At the PBEsol on r2SCAN geometries level, Al diffusion via vacancies in NZr (Fm-3m) (substitutional on the Zr site, paired with a Zr vacancy, chemical potentials limited by the elemental phases or spontaneous vacancy formation, competing compounds neglected) (remark: the same calculation in r2SCAN missed its lab check; diffusion in real samples may be far faster) shows an activation energy of diffusion with equilibrium vacancies (Zr-rich) of 6.88 eV and an activation energy of diffusion with equilibrium vacancies (N-rich) of 3.90 eV.
At the RPBE on r2SCAN geometries level, Na diffusion via vacancies in Ta (Im-3m) (replacing tantalum, with a tantalum-site vacancy as its partner) (remark: the same calculation in r2SCAN missed its lab check on differences between solutes) shows an activation energy of diffusion with equilibrium vacancies of 3.20 eV and an activation energy of diffusion at a fixed vacancy concentration of 0.25 eV.
At the optB86b-vdW on r2SCAN geometries level, Co diffusion via vacancies in MoN (Pnma) (substituting for Mo, with an Mo vacancy partner, cell setting b < c < a, rich conditions bounded by the elemental phases or by spontaneous vacancy formation, other compounds neglected) (remark: the same calculation in r2SCAN missed its lab check; the perfect host can distort, which makes this less sure; diffusion in real samples may be far faster) shows an activation energy of diffusion with equilibrium vacancies (Mo-rich) of 3.34 eV and an activation energy of diffusion with equilibrium vacancies (N-rich) of 2.27 eV.
According to optB86b-vdW on r2SCAN geometries, Si diffusion via vacancies in Os (P6_3/mmc) (replacing osmium, with an osmium-site vacancy as its partner) (remark: the same calculation in r2SCAN missed its lab check on differences between solutes) has an activation energy of diffusion with equilibrium vacancies of 5.29 eV and an activation energy of diffusion at a fixed vacancy concentration of 1.98 eV.
According to r2SCAN, Si diffusion via vacancies in CNTi2 (I4_1/amd) (atomically ordered alloy, impurity substituting for titanium and paired with a vacant titanium site) (remark: this method missed its lab check; diffusion in real samples may be far faster) has an activation energy of diffusion with equilibrium vacancies (against bulk Ti) of 9.29 eV.
According to PBEsol on r2SCAN geometries, Co migration by the vacancy mechanism in WSi2 (I4/mmm) (on Si's site, paired with a vacancy of Si, rich limits set by the pure elements or spontaneous vacancies, ignoring other compounds) (remark: the same calculation in r2SCAN missed its lab check; may not be converged with the cell's size; the lone guest isn't fully relaxed; diffusion in real samples may be far faster) has an activation energy of diffusion with equilibrium vacancies (W-rich) of 2.09 eV and an activation energy of diffusion with equilibrium vacancies (Si-rich) of 2.76 eV.
At the PBEsol on r2SCAN geometries level, Co diffusion via vacancies in HfN (Fm-3m) (substitutional on the Hf site, paired with a Hf vacancy, chemical potentials limited by the elemental phases or spontaneous vacancy formation, competing compounds neglected) (remark: the same calculation in r2SCAN missed its lab check; diffusion in real samples may be far faster) shows an activation energy of diffusion with equilibrium vacancies (Hf-rich) of 4.91 eV and an activation energy of diffusion with equilibrium vacancies (N-rich) of 3.01 eV.
At the RPBE on r2SCAN geometries level, Mn diffusion via vacancies in AlRu (Pm-3m) (substitutional on the Ru site, paired with a Ru vacancy, chemical potentials limited by the elemental phases or spontaneous vacancy formation, competing compounds neglected) (remark: the same calculation in r2SCAN missed its lab check; an upper bound; diffusion in real samples may be far faster) shows an activation energy of diffusion with equilibrium vacancies (Ru-rich) of 3.68 eV and an activation energy of diffusion with equilibrium vacancies (Al-rich) of 2.41 eV.
According to r2SCAN, Si diffusion via vacancies in CTi (Fm-3m) (substitutional on the Ti site, paired with a Ti vacancy, chemical potentials limited by the elemental phases or spontaneous vacancy formation, competing compounds neglected) (remark: this method missed its lab check; an upper bound; a lower path may be missing; diffusion in real samples may be far faster) has an activation energy of diffusion with equilibrium vacancies (Ti-rich) of 9.06 eV and an activation energy of diffusion with equilibrium vacancies (C-rich) of 8.26 eV.
At the optB86b-vdW on r2SCAN geometries level, In diffusion via vacancies in AlNi (Pm-3m) (substitutional on the Al site, paired with an Al vacancy, chemical potentials limited by the elemental phases or spontaneous vacancy formation, competing compounds neglected) (remark: the same calculation in r2SCAN missed its lab check; an upper bound; diffusion in real samples may be far faster) shows an activation energy of diffusion with equilibrium vacancies (Ni-rich) of 2.43 eV and an activation energy of diffusion with equilibrium vacancies (Al-rich) of 3.50 eV.
At the optB86b-vdW on r2SCAN geometries level, Cu migration by the vacancy mechanism in TaN (P-6m2) (on Ta's site, paired with a vacancy of Ta, rich limits set by the pure elements or spontaneous vacancies, ignoring other compounds) (remark: the same calculation in r2SCAN missed its lab check; diffusion in real samples may be far faster) shows an activation energy of diffusion with equilibrium vacancies (Ta-rich) of 6.12 eV and an activation energy of diffusion with equilibrium vacancies (N-rich) of 3.45 eV.
At the RPBE on r2SCAN geometries level, W diffusion via vacancies in RuTi (Pm-3m) (substitutional on the Ru site, paired with a Ru vacancy, chemical potentials limited by the elemental phases or spontaneous vacancy formation, competing compounds neglected) (remark: the same calculation in r2SCAN missed its lab check; an upper bound; diffusion in real samples may be far faster) shows an activation energy of diffusion with equilibrium vacancies (Ru-rich) of 6.52 eV and an activation energy of diffusion with equilibrium vacancies (Ti-rich) of 5.04 eV.
According to r2SCAN, Mo diffusion via vacancies in CoSi2 (Fm-3m) (substitutional on the Co site, paired with a Co vacancy, chemical potentials limited by the elemental phases or spontaneous vacancy formation, competing compounds neglected) (remark: this method missed its lab check; a structure wasn't relaxed in its final electronic state; an upper bound; diffusion in real samples may be far faster) has an activation energy of diffusion with equilibrium vacancies (Co-rich) of 3.65 eV and an activation energy of diffusion with equilibrium vacancies (Si-rich) of 2.42 eV.
At the optB86b-vdW on r2SCAN geometries level, Cu migration by the vacancy mechanism in Ti3SiC2 (P63/mmc) (on Si's site, paired with a vacancy of Si) (remark: the same calculation in r2SCAN missed its lab check; diffusion in real samples may be far faster) shows an activation energy of diffusion with equilibrium vacancies (against bulk Si) of 3.13 eV.
At the r2SCAN level, Sn diffusion via vacancies in Si3Ti5 (P6_3/mcm) (substitutional on the Ti site, paired with a Ti vacancy, chemical potentials limited by the elemental phases or spontaneous vacancy formation, competing compounds neglected) (remark: this method missed its lab check; an upper bound; diffusion in real samples may be far faster) shows an activation energy of diffusion with equilibrium vacancies (Ti-rich) of 5.14 eV and an activation energy of diffusion with equilibrium vacancies (Si-rich) of 3.84 eV.
According to optB86b-vdW on r2SCAN geometries, Mn diffusion via vacancies in NTi2 (P4_2/mnm) (substitutional on the Ti site, paired with a Ti vacancy, chemical potentials limited by the elemental phases or spontaneous vacancy formation, competing compounds neglected) (remark: the same calculation in r2SCAN missed its lab check; diffusion in real samples may be far faster) has an activation energy of diffusion with equilibrium vacancies (Ti-rich) of 5.83 eV and an activation energy of diffusion with equilibrium vacancies (N-rich) of 3.66 eV.